H interstitial at the NiSi(212)/Si(001) interface, 0.56 x 10^14 cm^-2
functional: r2SCAN
remark: a nearly equal site gives another shift; an idealized interface; this method failed its lab check
electron Schottky barrier height shift, doped minus undoped: 0.01 eV

Si→Al substitution at the NiSi2(110)/Si(110) junction interface, 1.59 x 10^14 cm^-2
functional: r2SCAN
remark: an idealized interface; this method failed its lab check
electron Schottky barrier height shift, doped minus undoped: -0.02 eV

P in place of Si at the interface of C49-TiSi2(010) on Si(001), 1.69×10¹⁴ per cm²
functional: r2SCAN
remark: an idealized interface; this method failed its lab check
electron Schottky barrier height shift, doped minus undoped: 0.06 eV

CoSi2(001) contact to Si(001) with Co at half-monolayer coverage and antimony substituted for silicon at the interface, 0.84 x 10^14 cm^-2
functional: r2SCAN
remark: an idealized interface; this method failed its lab check
electron Schottky barrier height shift, doped minus undoped: -0.01 eV

N_Si substitutional impurity at the TiSi(001)∥Si(111) interface, 0.49 x 10^14 cm^-2
functional: r2SCAN
remark: another sort of site lies lower; an idealized interface; this method failed its lab check
electron Schottky barrier height shift, doped minus undoped: -0.04 eV

B_Si substitutional impurity at the NiSi(100)∥Si(111) interface, 1.3 x 10^14 cm^-2
functional: r2SCAN
remark: a nearly equal site gives another shift; an idealized interface; this method failed its lab check
electron Schottky barrier height shift, doped minus undoped: 0.08 eV

nitrogen replacing germanium or silicon at the interface of CoSi2(001) on Si0.5Ge0.5(001), 1.62 x 10^14 cm^-2
functional: r2SCAN
remark: another sort of site lies lower; an idealized interface; this method failed its lab check
electron Schottky barrier height shift, doped minus undoped: 0.02 eV

lanthanum substitution for cobalt at the seven-fold CoSi2(001)/Si(001) interface, 1.69 x 10^14 cm^-2
functional: HSE06
remark: another sort of site lies lower; an idealized interface; the same calculation in r2SCAN failed its lab check
electron Schottky barrier height shift, doped minus undoped: -0.49 eV

gold contact on GaAs, Au(001)/GaAs(001), with zinc on the gallium site at the interface, 1.56 x 10^14 cm^-2
functional: HSE06
remark: a coarse k-mesh; an idealized interface; the same calculation in r2SCAN failed its lab check on Si and Ge
electron Schottky barrier height shift, doped minus undoped: 0.08 eV

As in place of Ge or Si at the interface of C49-TiSi2(010) on Si0.5Ge0.5(001), 1.62×10¹⁴ per cm²
functional: r2SCAN
remark: an idealized interface; this method failed its lab check
electron Schottky barrier height shift, doped minus undoped: 0.09 eV

Si_Ge substitutional impurity at the NiGe(101)∥Ge(111) interface, 1.79 x 10^14 cm^-2
functional: HSE06
remark: a coarse k-mesh; an idealized interface; the same calculation in r2SCAN failed its lab check
electron Schottky barrier height shift, doped minus undoped: 0.01 eV

S_Si substitutional impurity at the TiSi(010)∥Si(110) interface, 0.8 x 10^14 cm^-2
functional: r2SCAN
remark: an idealized interface; this method failed its lab check
electron Schottky barrier height shift, doped minus undoped: -0.01 eV

In in place of Si at the interface of C54-TiSi2(010) on Si(001), 0.67×10¹⁴ per cm²
functional: r2SCAN
remark: an idealized interface; this method failed its lab check
electron Schottky barrier height shift, doped minus undoped: 0.01 eV

Si→P substitution at the NiSi2(001)/Si(001) junction interface, 1.69 x 10^14 cm^-2
functional: HSE06
remark: the Fermi level reaches a band edge; an idealized interface; the same calculation in r2SCAN failed its lab check
electron Schottky barrier height shift, doped minus undoped: -0.37 eV

interstitial O at the sevenfold CoSi2(001)/Si(001) interface, 0.84 x 10^14 cm^-2
functional: r2SCAN
remark: another sort of site lies lower; an idealized interface; this method failed its lab check
electron Schottky barrier height shift, doped minus undoped: 0.01 eV

O interstitial at the ScSi(010)/Si(001) interface, 0.42 x 10^14 cm^-2
functional: r2SCAN
remark: the Fermi level reaches a band edge; an idealized interface; this method failed its lab check
electron Schottky barrier height shift, doped minus undoped: 0.00 eV

Al in place of Ga or In at the interface of TiN(001) on In0.5Ga0.5As(001), 1.44×10¹⁴ per cm²
functional: r2SCAN
remark: the Fermi level reaches a band edge; an idealized interface; this method failed its lab check on Si and Ge
electron Schottky barrier height shift, doped minus undoped: 0.03 eV

Hf-for-Ga substitution at the Au/β-Ga2O3 interface, Au(001) on β-Ga2O3(100), 2.83 x 10^14 cm^-2
functional: r2SCAN
remark: the Fermi level reaches a band edge; a lone dopant may differ; an idealized interface; this method failed its lab check on Si and Ge
electron Schottky barrier height shift, doped minus undoped: -0.16 eV

Bi in place of Ge at the interface of NiGe(010) on Ge(001), 1.55×10¹⁴ per cm²
functional: r2SCAN
remark: the Fermi level reaches a band edge; an idealized interface; this method failed its lab check
electron Schottky barrier height shift, doped minus undoped: -0.12 eV

interfacial S on Si lattice sites at the Al(001)/Si(001) contact, 1.69 x 10^14 cm^-2
functional: HSE06
remark: a lone dopant may differ; an idealized interface; the same calculation in r2SCAN failed its lab check
electron Schottky barrier height shift, doped minus undoped: -0.48 eV

Bi in place of Si at the interface of C54-TiSi2(311) on Si(111), 0.43×10¹⁴ per cm²
functional: r2SCAN
remark: an idealized interface; this method failed its lab check
electron Schottky barrier height shift, doped minus undoped: -0.02 eV

Sb in place of Ge at the interface of Y3Ge5(0001) on Ge(111), 1.2×10¹⁴ per cm²
functional: r2SCAN
remark: the Fermi level reaches a band edge; an idealized interface; this method failed its lab check
electron Schottky barrier height shift, doped minus undoped: -0.01 eV

In_Si substitutional impurity at the Er3Si5(0001)∥Si(111) interface, 0.65 x 10^14 cm^-2
functional: r2SCAN
remark: an idealized interface; this method failed its lab check
electron Schottky barrier height shift, doped minus undoped: 0.09 eV

O interstitial at the NiGe(212)/Ge(001) interface, 0.78 x 10^14 cm^-2
functional: r2SCAN
remark: another sort of site lies lower; the Fermi level reaches a band edge; an idealized interface; this method failed its lab check
electron Schottky barrier height shift, doped minus undoped: -0.01 eV

Ge→As substitution at the NiGe(001)/Ge(001) junction interface, 1.03 x 10^14 cm^-2
functional: r2SCAN
remark: the Fermi level reaches a band edge; an idealized interface; this method failed its lab check
electron Schottky barrier height shift, doped minus undoped: -0.04 eV

P in place of Ge at the interface of Al(001) on Ge(001), 1.55×10¹⁴ per cm²
functional: r2SCAN
remark: an idealized interface; this method failed its lab check
electron Schottky barrier height shift, doped minus undoped: -0.03 eV

W_Ti at the TiN(001)/Si(001) interface, 1.35 x 10^14 cm^-2
functional: HSE06
remark: a coarse k-mesh; this method puts another site lower; an idealized interface; the same calculation in r2SCAN failed its lab check
electron Schottky barrier height shift, doped minus undoped: -0.03 eV

CoSi2(001) contact to Si(001) with Co at half-monolayer coverage and aluminum substituted for silicon at the interface, 1.69 x 10^14 cm^-2
functional: r2SCAN
remark: an idealized interface; this method failed its lab check
electron Schottky barrier height shift, doped minus undoped: 0.03 eV

Ge→Te substitution at the NiGe(001)/Ge(001) junction interface, 1.03 x 10^14 cm^-2
functional: HSE06
remark: the Fermi level reaches a band edge; a coarse k-mesh; an idealized interface; the same calculation in r2SCAN failed its lab check
electron Schottky barrier height shift, doped minus undoped: -0.03 eV

Sb_Si substitutional impurity at the MoSi2(110)∥Si(111) interface, 1.95 x 10^14 cm^-2
functional: HSE06
remark: an idealized interface; the same calculation in r2SCAN failed its lab check
electron Schottky barrier height shift, doped minus undoped: -0.25 eV

Sc substituting for Co at the CoSi2(001)/Si(001) interface with a half monolayer of Co, 1.69 x 10^14 cm^-2
functional: r2SCAN
remark: another sort of site lies lower; a lone dopant may differ; an idealized interface; this method failed its lab check
electron Schottky barrier height shift, doped minus undoped: -0.43 eV

C54-TiSi2(311) contact on Si(111) with Ga_Si at the interface, 1.3 x 10^14 cm^-2
functional: r2SCAN
remark: an idealized interface; this method failed its lab check
electron Schottky barrier height shift, doped minus undoped: 0.16 eV